First-principles data

With r2SCAN+D3(BJ)-ATM, we obtain for the point defect V_{Cu}[0] (site 5 of 6) in Ag-Cu-Al compound Ag₅Cu₆Al (Cm) (supercell of 36 atoms) a density of states within about 0.4 eV of the Fermi energy of 0.279 states/eV per atom.